{"compound": "amorphous SiO2 with 4.1 OH per nm²", "system": "reaction Ru(tmm)(CO)3 → Ru(tmm)(CO)2* + CO (Ru(tmm)(CO)3 = tricarbonyl(trimethylenemethane)ruthenium) at a full inhibitor layer of butanoic acid (bound by nPrCOOH + OH* → C4H7O2* + H2O; 3.4 per nm²), 1.45 nm² cell", "method": "r2SCAN+rVV10", "remark": "not checked against measurements; an unconfirmed saddle; one patch of a glass that a learned potential made; the slab has a lower form", "transition-state energy relative to the separated reactants [eV]": 1.29, "E_a from the adsorbed state [eV]": 1.99, "ΔE_TS = E_TS(with inhibitor) − E_TS(without inhibitor), best site on each surface [eV]": 0.26}
{"compound": "TiN(111) with a full monolayer of O at the next-layer N lattice sites and 1/3 ML H bonded to O", "system": "reaction O-H* + MoCl5 → O-MoCl4* + HCl at a full inhibitor layer of trimethoxy(propyl)silane (bound by Si(nPr)(OMe)3 + H* → SiC5H13O2* + CH4O; 1.8 per nm²), less one molecule per cell,, slab cell with a surface area of 1.62 nm²", "method": "rev-vdW-DF2//r2SCAN+rVV10", "remark": "not checked against measurements", "transition-state energy relative to the separated reactants [eV]": -1.07, "ΔE_TS = E_TS(with inhibitor) − E_TS(without inhibitor), best site on each surface [eV]": -0.31, "ΔE, separated reactants → adsorbed products [eV]": -1.16, "ΔE_r for non-interacting reactants going to non-interacting products [eV]": -0.46}
{"compound": "Si40C44H60 model of a-SiC:H at 42 at% H", "system": "reaction Si-Si + HF → Si-F + H-Si of one molecule with one Si-Si bond, at a representative 2.21 Å Si–Si bond, attacked Si coordinated by 1 H, 2 C and 1 Si, leaving Si by 3 C and 1 Si at 88°, 100° and 115° to the bond", "method": "PBE0-D3(BJ) on r2SCAN+rVV10 geometries", "remark": "barely checked against measurements; the glass is a bond-switching model; other bonds change too; probably about 0.2 eV too low, to judge by coupled cluster on molecules; the attacked bond doesn't fully break", "energy of the transition state with respect to the separated reactants (free molecule and glass) [eV]": 1.77, "E_a (from the molecule's lowest state next to the bond) [eV]": 2.10}
{"compound": "amorphous Si2N2O", "system": "reaction Si-N + HF → Si-F + H-N of one molecule with one Si-N bond, at one 1.75 Å bond picked as typical, with the attacked Si bonded to 1 O and 3 N, and the leaving N to 3 Si at angles of 87° and 134° to the bond", "method": "rev-vdW-DF2 on r2SCAN+rVV10 geometries", "remark": "barely checked against measurements; a learned potential made the glass; other bonds change too; probably about 0.2 eV too low, to judge by coupled cluster on molecules; the highest of 3 saddles", "energy of the transition state with respect to the separated reactants (free molecule and glass) [eV]": 1.55, "E_a (from the molecule's lowest state next to the bond) [eV]": 2.07}
{"compound": "bare Ru(0001)", "system": "reaction RuCp2 → C10H9Ru* + H* (by C-H scission; RuCp2 = bis(cyclopentadienyl)ruthenium) at a full inhibitor layer of butanal (bound by butanal → C4H7O* + ½ H2; 3.8 per nm²), 1.57 nm² cell", "method": "rev-vdW-DF2//r2SCAN+rVV10", "remark": "not checked against measurements; the inhibitors move aside, over an unknown barrier", "transition-state energy relative to the separated reactants [eV]": 1.33, "E_a from the adsorbed state [eV]": 1.94, "ΔE_TS = E_TS(with inhibitor) − E_TS(without inhibitor), best site on each surface [eV]": 3.04, "ΔE, separated reactants → adsorbed products [eV]": -0.01}
{"compound": "a-Hf2Si2O5N2", "system": "reaction Si-O + H2O → Si-OH + H-O of one molecule with one Si-O bond, attack on Si with 3 O and 1 N neighbours at one 1.64 Å bond chosen for a low-lying transition state, the departing O having 1 Si and 2 Hf neighbours at 90° and 138° to the bond", "method": "r2SCAN+rVV10", "remark": "barely checked against measurements; a learned potential made the glass; other bonds change too; probably about 0.2 eV too low, to judge by coupled cluster on molecules; the search is unsure in glasses with a metal; the attacked bond doesn't fully break", "energy of the transition state with respect to the separated reactants (free molecule and glass) [eV]": -0.21}
{"compound": "a-Ta2O5", "system": "reaction Ta-O + NH3 → Ta-NH2 + H-O of one molecule with one Ta-O bond, at one Ta–O–Ta linkage of 153°, 1.92 Å breaking bond selected for a low-energy final state, target Ta bonded to 5 O, leaving O to 2 Ta", "method": "r2SCAN on r2SCAN+rVV10 geometries", "remark": "barely checked against measurements; a learned potential made the glass; probably about 0.2 eV too low, to judge by coupled cluster on molecules; the search is unsure in glasses with a metal; the attacked bond doesn't fully break", "energy of the transition state with respect to the separated reactants (free molecule and glass) [eV]": 1.22, "E_a (from the molecule's lowest state next to the bond) [eV]": 1.71}
{"compound": "Cu2O(100) with 5.6 bridging OH per 100 Å² (model for the native oxide on copper)", "system": "reaction O-H* + Hf(NMe2)4 → O-Hf(NMe2)3* + HNMe2 (Hf(NMe2)4 = tetrakis(dimethylamido)hafnium) at a full inhibitor layer of aniline (bound by aniline + OH* → C6H6N* + H2O; 4.2 per nm²), slab cell with a surface area of 1.43 nm²", "method": "rev-vdW-DF2//r2SCAN+rVV10", "remark": "not checked against measurements; from a constrained structure, not a true saddle", "transition-state energy relative to the separated reactants [eV]": 4.14, "E_a from the adsorbed state [eV]": 4.75}
{"compound": "clean W(110)", "system": "reaction MoCl5 → MoCl4* + Cl* at a full inhibitor layer of pyridine (bound by pyridine → C5H4N* + ½ H2; 4.7 per nm²), slab cell with a surface area of 1.48 nm²", "method": "rev-vdW-DF2//r2SCAN+rVV10", "remark": "not checked against measurements; the inhibitors move aside, over an unknown barrier; the top may be a constrained point on the way into the layer", "transition-state energy relative to the separated reactants [eV]": -0.84, "ΔE_TS = E_TS(with inhibitor) − E_TS(without inhibitor), best site on each surface [eV]": 5.30}
{"compound": "Si30B8O72 glass (a borosilicate with cation ratio B:Si = 4:15)", "system": "reaction B-O + HF → B-F + H-O of one molecule with one B-O bond, lowest obtained in a survey of bonds of the same type", "method": "r2SCAN+rVV10", "remark": "barely checked against measurements; the glass is a bond-switching model; probably about 0.2 eV too low, to judge by coupled cluster on molecules", "energy of the transition state with respect to the separated reactants (free molecule and glass) [eV]": 0.29}
{"compound": "hydrogenated amorphous silicon carbonitride (SiCN:H) with 21% H (modelled as Si46N32C26H28)", "system": "reaction Si-H + H2O → Si-OH + H2 of one molecule with one Si-H bond, at one 1.49 Å bond picked for a low transition state and for a low product, with the attacked Si bonded to 1 H and 3 N, and the leaving H to 1 Si", "method": "PBE0-D3(BJ) on r2SCAN+rVV10 geometries", "remark": "barely checked against measurements; the glass is a bond-switching model; this glass's gap and easiest reactions may be those of defects; probably about 0.2 eV too low, to judge by coupled cluster on molecules", "energy of the transition state with respect to the separated reactants (free molecule and glass) [eV]": 0.87, "E_a (from the molecule's lowest state next to the bond) [eV]": 1.53}
{"compound": "borophosphosilicate glass (Si28B6P4O75, B:P:Si = 3:2:14)", "system": "reaction Si-O + H2 → Si-H + H-O of one molecule with one Si-O bond, mean of representative bonds, n = 3", "method": "rev-vdW-DF2 on r2SCAN+rVV10 geometries", "remark": "barely checked against measurements; the glass is a bond-switching model; probably about 0.2 eV too low, to judge by coupled cluster on molecules; at some sites a higher saddle may lie on the way", "energy of the transition state with respect to the separated reactants (free molecule and glass) [eV]": 2.60, "E_a (from the molecule's lowest state next to the bond) [eV]": 2.49}
{"compound": "a-MgSiO3", "system": "reaction Si-O + H2O → Si-OH + H-O of one molecule with one Si-O bond, at one 1.55 Å bond between the attacked Si (bonded to 4 O) and the leaving O (bonded to 1 Si and 1 Mg, bond angle 151°), selected for its low transition state", "method": "rev-vdW-DF2 on r2SCAN+rVV10 geometries", "remark": "barely checked against measurements; a learned potential made the glass; other bonds change too; probably about 0.2 eV too low, to judge by coupled cluster on molecules; the search is unsure in glasses with a metal; the attacked bond doesn't fully break", "energy of the transition state with respect to the separated reactants (free molecule and glass) [eV]": 0.10}
{"compound": "a-Si3N4 with 4.3 NH2/nm² and 4.3 NH/nm²", "system": "reaction Mo(PhEt)2 → Mo(PhEt)* + PhEt (Mo(PhEt)2 = bis(ethylbenzene)molybdenum), slab cell with a surface area of 1.16 nm²", "method": "HSE06-D3(BJ)//r2SCAN+rVV10", "remark": "r2SCAN+rVV10 missed its lab check on barriers; a lower path may exist; a structure isn't fully relaxed; from a constrained structure, not a true saddle; its edge-sharing tetrahedra may be unusually reactive; one patch of a glass that a learned potential made; the slab has a lower form", "transition-state energy relative to the separated reactants [eV]": 0.70}
{"compound": "amorphous WO3 with 4.1 OH/nm² (model of the native oxide on W)", "system": "reaction [C2H3O2]* + Ru(EtCp)2 → EtCp* + [C2H3O2]Ru(EtCp) (Ru(EtCp)2 = bis(ethylcyclopentadienyl)ruthenium) at a full inhibitor layer of acetic acid (bound by AcOH + OH* → C2H3O2* + H2O; 3.4 per nm²), less one molecule per cell,, slab cell with a surface area of 1.46 nm²", "method": "r2SCAN+rVV10", "remark": "not checked against measurements; a higher saddle may lie on the way; an inhibitor lifts off the surface, over an unknown barrier; from a constrained structure, not a true saddle; may be too low, as electrons probably enter the slab's coarsely sampled conduction band; one patch of a glass that a learned potential made", "transition-state energy relative to the separated reactants [eV]": 1.38}
{"compound": "non-crystalline RuO2 skin on Ru(0001) carrying 3.8 OH groups per nm² (native oxide of ruthenium, modelled)", "system": "reaction O-H* + Ru(tmm)(CO)3 → O-Ru(CO)3(tmm·H)* (Ru(tmm)(CO)3 = tricarbonyl(trimethylenemethane)ruthenium) at a full inhibitor layer of bis(dimethylamino)dimethylsilane (bound by SiMe2(NMe2)2 + H* → SiC4H12N* + C2H7N; 1.9 per nm²), less one molecule per cell,, slab cell with a surface area of 1.57 nm²", "method": "r2SCAN+rVV10", "remark": "not checked against measurements; from a constrained structure, not a true saddle; one patch of a glass that a learned potential made; the true top may be higher", "transition-state energy relative to the separated reactants [eV]": 0.03, "E_a from the adsorbed state [eV]": 0.96, "ΔE_TS = E_TS(with inhibitor) − E_TS(without inhibitor), best site on each surface [eV]": 0.12}
{"compound": "bare Cu(111)", "system": "reaction Hf(NMe2)4 → Hf(NMe2)3* + NMe2* (Hf(NMe2)4 = tetrakis(dimethylamido)hafnium) at a full inhibitor layer of ethanethiol (bound by EtSH → C2H5S* + ½ H2; 6.1 per nm²), less one molecule per cell,, 1.48 nm² cell", "method": "rev-vdW-DF2//r2SCAN+rVV10", "remark": "not checked against measurements; from a constrained structure, not a true saddle", "transition-state energy relative to the separated reactants [eV]": 2.10, "E_a from the adsorbed state [eV]": 2.73}
{"compound": "amorphous Al2O3 with 7.2 OH/nm²", "system": "reaction O-H* + MoF6 → O-MoF5* + HF at a full inhibitor layer of acetic acid (bound by AcOH + OH* → C2H3O2* + H2O; 5.4 per nm²), less one molecule per cell,, slab cell with a surface area of 1.11 nm²", "method": "HSE06-D3(BJ)//r2SCAN+rVV10", "remark": "not checked against measurements; one patch of a glass that a learned potential made; the reference layer relaxed to a lower form; the slab has a lower form", "transition-state energy relative to the separated reactants [eV]": 1.37, "E_a from the adsorbed state [eV]": 1.91, "ΔE_TS = E_TS(with inhibitor) − E_TS(without inhibitor), best site on each surface [eV]": 2.64, "ΔE, separated reactants → adsorbed products [eV]": -0.26, "ΔE_r for non-interacting reactants going to non-interacting products [eV]": 0.13}
{"compound": "clean Co(0001)", "system": "reaction [C4H7O]* + HfCl4 → Cl* + [C4H7O]HfCl3* at a full inhibitor layer of butanal (bound by butanal → C4H7O* + ½ H2; 6.1 per nm²), slab cell with a surface area of 1.47 nm²", "method": "r2SCAN+rVV10", "remark": "not checked against measurements; a higher saddle may lie on the way; the top may be a constrained point on the way into the layer", "transition-state energy relative to the separated reactants [eV]": 2.34}
{"compound": "amorphous HfO2 with 6.7 OH/nm²", "system": "reaction O-H* + Hf(NMe2)4 → O-Hf(NMe2)3* + HNMe2 (Hf(NMe2)4 = tetrakis(dimethylamido)hafnium) at a full inhibitor layer of (dimethylamino)trimethylsilane (bound by SiMe3(NMe2) + H* → SiC3H9* + C2H7N; 2.5 per nm²), slab cell with a surface area of 1.19 nm²", "method": "HSE06-D3(BJ)//r2SCAN+rVV10", "remark": "not checked against measurements; one patch of a glass that a learned potential made; the top may be a constrained point on the way into the layer", "transition-state energy relative to the separated reactants [eV]": 0.70, "E_a from the adsorbed state [eV]": 1.76, "ΔE_TS = E_TS(with inhibitor) − E_TS(without inhibitor), best site on each surface [eV]": 2.75}
{"compound": "methyl-terminated OSG (SiCOH) with Me/Si = 1.0 (Si22C22O33H66 cell)", "system": "reaction Si-O + H2O → Si-OH + H-O of one molecule with one Si-O bond, scission of a representative 1.62 Å bond, with 3 O and 1 C around the attacked silicon and 2 Si subtending 168° at the leaving oxygen", "method": "r2SCAN on r2SCAN+rVV10 geometries", "remark": "barely checked against measurements; the glass is a bond-switching model; probably about 0.2 eV too low, to judge by coupled cluster on molecules", "energy of the transition state with respect to the separated reactants (free molecule and glass) [eV]": 1.37, "E_a (from the molecule's lowest state next to the bond) [eV]": 1.47}
{"compound": "hydroxylated monoclinic ZrO2(-111) with 4.5 bridging OH nm⁻²", "system": "reaction O-H* + MoO2Cl2 → O-MoO2Cl* + HCl at a full inhibitor layer of aniline (bound by aniline + OH* → C6H6N* + H2O; 2.3 per nm²), slab cell with a surface area of 1.33 nm²", "method": "optB88-vdW//r2SCAN+rVV10", "remark": "not checked against measurements; from a constrained structure, not a true saddle; the products lie above the transition state", "transition-state energy relative to the separated reactants [eV]": -0.55, "ΔE_TS = E_TS(with inhibitor) − E_TS(without inhibitor), best site on each surface [eV]": 1.31}
{"compound": "clean Mo(110)", "system": "reaction [C4H9S]* + Ru(tmm)(CO)3 → [C4H9S]Ru(tmm)(CO)2* + CO (Ru(tmm)(CO)3 = tricarbonyl(trimethylenemethane)ruthenium) at a full inhibitor layer of butanethiol (bound by BuSH → C4H9S* + ½ H2; 5.9 per nm²), slab cell with a surface area of 1.54 nm²", "method": "r2SCAN+rVV10", "remark": "not checked against measurements; from a constrained structure, not a true saddle; other bonds change too", "transition-state energy relative to the separated reactants [eV]": 3.17, "E_a from the adsorbed state [eV]": 3.55}
{"compound": "bare TiSi2 (C54) (001)", "system": "reaction Hf(NMe2)4 → Hf(NMe2)3* + NMe2* (Hf(NMe2)4 = tetrakis(dimethylamido)hafnium) at a full inhibitor layer of butylphosphonic acid (bound by BuPO3H2 → PC4H10O3* + H*; 3.8 per nm²), slab cell with a surface area of 1.57 nm²", "method": "r2SCAN+rVV10", "remark": "not checked against measurements; from a constrained structure, not a true saddle; the slab has a lower form; the top may be a constrained point on the way into the layer", "transition-state energy relative to the separated reactants [eV]": 1.10, "E_a from the adsorbed state [eV]": 1.95, "ΔE_TS = E_TS(with inhibitor) − E_TS(without inhibitor), best site on each surface [eV]": 3.92}
{"compound": "amorphous TiO2 with 4.1 OH/nm²", "system": "reaction O-H* + MoO2(acac)2 → O-MoO(OH)(acac)2* (MoO2(acac)2 = bis(acetylacetonato)dioxomolybdenum), slab cell with a surface area of 1.46 nm²", "method": "HSE06-D3(BJ)//r2SCAN+rVV10", "remark": "r2SCAN+rVV10 missed its lab check on barriers; a higher saddle may lie on the way; a lower path may exist; one patch of a glass that a learned potential made", "transition-state energy relative to the separated reactants [eV]": -0.56}
{"compound": "a-Si4O5N2", "system": "reaction Si-O + H2O → Si-OH + H-O of one molecule with one Si-O bond, single typical site: bond length 1.62 Å, Si under attack with 4 O neighbors, departing O with 2 Si neighbors and a bond angle of 128°", "method": "PBE0-D3(BJ) on r2SCAN+rVV10 geometries", "remark": "barely checked against measurements; a learned potential made the glass; probably about 0.2 eV too low, to judge by coupled cluster on molecules; the highest of 2 saddles", "energy of the transition state with respect to the separated reactants (free molecule and glass) [eV]": 1.71, "E_a (from the molecule's lowest state next to the bond) [eV]": 2.11}
{"compound": "w-CoO(0001) with a bridging OH density of 5.7 × 10¹⁴ cm⁻² (Co native oxide model)", "system": "reaction MoCl5 → MoCl4* + Cl* at a full inhibitor layer of aniline (bound by aniline + OH* → C6H6N* + H2O; 3.6 per nm²), slab cell with a surface area of 1.40 nm²", "method": "HSE06-D3(BJ)//r2SCAN+rVV10", "remark": "not checked against measurements; its electronic state is in doubt; the top may be a constrained point on the way into the layer", "transition-state energy relative to the separated reactants [eV]": -1.19, "ΔE_TS = E_TS(with inhibitor) − E_TS(without inhibitor), best site on each surface [eV]": 3.04}
{"compound": "bare Pt(111)", "system": "reaction Ru(tmm)(CO)3 → Ru(tmm)(CO)2* + CO* (Ru(tmm)(CO)3 = tricarbonyl(trimethylenemethane)ruthenium) at a full inhibitor layer of (dimethylamino)trimethylsilane (bound by SiMe3(NMe2) → SiC5H14N* + ½ H2; 1.8 per nm²), less one molecule per cell,, 1.67 nm² cell", "method": "rev-vdW-DF2//r2SCAN+rVV10", "remark": "not checked against measurements", "transition-state energy relative to the separated reactants [eV]": -3.13, "E_a from the adsorbed state [eV]": 0.30, "ΔE_TS = E_TS(with inhibitor) − E_TS(without inhibitor), best site on each surface [eV]": -0.13, "ΔE, separated reactants → adsorbed products [eV]": -3.43}
{"compound": "amorphous SiBCN network in which 8% of the atoms are hydrogen (simulation cell Si28B24N54C8H10)", "system": "reaction Si-N + H2O → Si-OH + H-N of one molecule with one Si-N bond, mean of representative bonds, n = 3", "method": "r2SCAN+rVV10", "remark": "barely checked against measurements; the glass is a bond-switching model; this glass's gap and easiest reactions may be those of defects; probably about 0.2 eV too low, to judge by coupled cluster on molecules; many such bonds gave no path; at some sites the attacked bond doesn't fully break", "energy of the transition state with respect to the separated reactants (free molecule and glass) [eV]": 1.99}
{"compound": "4H-SiC(0001), with one OH on each top Si atom", "system": "reaction O-H* + MoF6 → O-MoF5* + HF, 0.98 nm² cell", "method": "optB88-vdW//r2SCAN+rVV10", "remark": "r2SCAN+rVV10 missed its lab check on barriers; a higher saddle may lie on the way; on the hexagonally stacked one of this polytype's two terraces", "transition-state energy relative to the separated reactants [eV]": -0.06}
{"compound": "SiO2 glass with six Si atoms per OH group (represented by Si36O75H6)", "system": "reaction Si-OH + H2O → Si-OH + H2O of one molecule with one Si-OH bond, local geometry of one 1.61 Å bond selected for an energetically low transition state: target Si linked to 4 O, outgoing O to 1 H and 1 Si at 120° relative to the reacting bond", "method": "PBE0-D3(BJ) on r2SCAN+rVV10 geometries", "remark": "barely checked against measurements; the glass is a bond-switching model; probably about 0.2 eV too low, to judge by coupled cluster on molecules", "energy of the transition state with respect to the separated reactants (free molecule and glass) [eV]": 0.75, "E_a (from the molecule's lowest state next to the bond) [eV]": 1.51}